| crystal | space group | case | theory | remark | result |
|---|---|---|---|---|---|
| Ga2Al3O8 | C2/m | +1% biaxial strain in the (010) plane | PBEsol | without LO-TO splitting | highest optical phonon frequency at Γ 744 cm^-1 |
| Cs2HgClBr3 | Immm | +0.5% biaxial strain in the (100) plane | HSE06 | - | computed energy band gap 2.2 eV |
| antimony selenobromide | P6_3mc, no. 186 | - | HSE06+D3(BJ) | - | atomic volume 28 A^3/atom |
| Pb2Ge2STe3 | R3m | +3.6% biaxial strain in the (0001) plane | PET-OMat-S (machine-learned potential) | without LO-TO splitting | highest optical phonon frequency at Γ 181 cm^-1 |
| Ir8 Pd1 Pt1 | P4/m, no. 83 | - | LDA | - | atomic volume 14 A^3/atom |
| Ag1 Ga2 Pd2 Y1 | P-3m1, no. 164 | - | r2SCAN | - | atomic volume 18 A^3/atom |
| smithsonite (zinc carbonate) | - | -2% (11-20) biaxial strain | PET-MAD-S 1.6 (machine-learned potential) | - | energy relative to the unstrained structure 5.297 meV atom⁻¹; mean biaxial stress (tension positive) -4.669 GPa |
| Ni1 Pt1 Ta6 | Pm-3, no. 200 | - | r2SCAN | - | density of electronic states g(E) within roughly 0.2 eV on either side of the Fermi level 0.955 states/eV per atom |
| C4 Ge1 Pb1 Si4 | Cm, no. 8 | - | PET-OMat-S (machine-learned potential) | without LO-TO splitting | highest optical phonon frequency at Γ 860 cm^-1 |
| In1 La1 Sn1 Zn1 | Pmmm, no. 47 | - | PBEsol | - | frequency of the lowest Γ-point optical mode (negative values denote imaginary frequencies) 47.86 cm^-1 |
| Cu1 Ge1 P1 Se1 | R3m, no. 160 | in the CuGePS lattice | r2SCAN | - | frequency of the lowest Γ-point optical mode (negative values denote imaginary frequencies) 52.51 cm^-1 |
| Ga1 In1 Se3 | Cmc2_1, no. 36 | - | r2SCAN+rVV10 | - | computed energy band gap 1.4 eV |
| Ag1 Au1 Ba2 Lu2 Se2 Te4 | Amm2, no. 38 | - | r2SCAN | - | effective mass of electrons 0.54 mₑ |
| Br2 O1 | I4_1/amd, no. 141 | - | rVV10 | - | atomic volume 23 A^3/atom |
| Bi1 Li2 O4 Sb1 | P2/m, no. 10 | - | r2SCAN+D3(BJ) | - | frequency of the lowest Γ-point optical mode (negative values denote imaginary frequencies) -313.7 cm^-1; ε_∞ (isotropic average) 6.019; long-wavelength refractive index n_∞ averaged over polarisation directions 2.453 |
| Co1 Ni5 | P4/mmm, no. 123 | uniaxially strained by +0.8% along [110] | PBEsol | without LO-TO splitting | highest optical phonon frequency at Γ 299 cm^-1 |
| Ag4 Al1 | Immm, no. 71 | - | HSE06 | without LO-TO splitting | highest optical phonon frequency at Γ 197 cm^-1 |
| Al3 Rh1 Sn2 Ti3 | P-62m, no. 189 | in the Sc3RhAl3Sn2 lattice | LDA | - | density of electronic states g(E) within roughly 0.2 eV on either side of the Fermi level 1.104 states/eV per atom; highest spin moment of any atom 0.000 μ_B |
| ordered In0.2Al0.8P | I-4m2, no. 119 | - | HSE06 | - | elastic stiffness constant C13 64.72 GPa; elastic stiffness constant C33 128.2 GPa; elastic stiffness constant C44 60.56 GPa; Voigt-Reuss-Hill Poisson ratio ν_VRH 0.269; H_V (empirical estimate) 7.128 GPa; polycrystalline longitudinal sound velocity 7.146 km/s |
| Cu2CdSiSTe2Se | Cm | - | AM05 | - | atomic volume 24 A^3/atom |
| Ac1 Cu1 O6 Te1 | P312, no. 149 | +2.4% [11-20]/[0001] shear strain | r2SCAN | - | frequency of the lowest Γ-point optical mode (negative values denote imaginary frequencies) 91.46 cm^-1 |
| CsK3Ag2Sb2 | Pm | - | Hartree-Fock | - | bulk modulus 13 GPa |
| B3 In2 N5 | I-4m2, no. 119 | - | LDA | - | effective mass of electrons 0.21 mₑ |
| Ba2 Cl1 H3 | P-3m1, no. 164 | - | PBEsol | - | frequency of the lowest Γ-point optical mode (negative values denote imaginary frequencies) 72.74 cm^-1; ε_∞ (isotropic average) 4.460; long-wavelength refractive index n_∞ averaged over polarisation directions 2.112; birefringence n_∥ − n_⊥ relative to the optic axis -0.161 |